Simulation summary

r²SCAN gives monoclinic La2Nb2N5 (space group C2/m, #12) a bulk modulus of 139 GPa.
r²SCAN gives monoclinic La2Ni4CuB4 (space group C2/m, #12) a bulk modulus of 139 GPa.
r²SCAN gives Ba6Sr3Pd (space group R-3m) a bulk modulus of 10 GPa.
r²SCAN gives cubic TlNbF6 (space group Fm-3m, #225) a bulk modulus of 15 GPa.
r2SCAN+rVV10 predicts that tetragonal RbYSe4 (space group P4/nbm, #125) has a bulk modulus of 40 GPa.
r²SCAN predicts that monoclinic TiTa2C2 (space group C2/c, #15) has a bulk modulus of 233 GPa.
r²SCAN predicts that tetragonal Sc4CoAg3 (space group P4/mmm, #123) has a bulk modulus of 91 GPa.
r2SCAN+rVV10 gives monoclinic C8H10BaN2O7 (space group C2/c, #15) a bulk modulus of 33 GPa.